{"compound": "fluorinated anatase TiO2(001) with 4.7 terminal F/nm², after 2:1 F-for-O substitution at 4.7 O/nm²", "system": "1.28 nm² surface cell", "method": "r2SCAN+rVV10", "remark": "a rebuilt layer, which a real surface needn't reach", "number of cleaved back bonds in the supercell": 1}
{"compound": "AlN(0001) at 3 F per 4 top-layer Al, in which 4.0 N atoms per nm² have each been replaced by 3 F", "system": "1.00 nm² surface cell", "method": "r2SCAN+rVV10", "remark": "a rebuilt layer, which a real surface needn't reach; the polar slab has an unscreened field", "number of cleaved back bonds in the supercell": 2}
{"compound": "free-OH-terminated a-SiO2 with 0.7 HF/nm² adsorbed (rearranged structure)", "system": "1.45 nm² surface cell", "method": "r2SCAN+rVV10", "remark": "a rebuilt layer, which a real surface needn't reach; one patch of a glass that a learned potential made", "number of cleaved back bonds in the supercell": 6}
{"compound": "reconstructed hydroxylated tetragonal SrTiO3(001), SrO-terminated, with OH bridging two Sr and lattice OH, after replacing 0.8 OH per nm² by Br", "system": "1.21 nm² surface cell", "method": "r2SCAN+rVV10", "number of cleaved back bonds in the supercell": 0}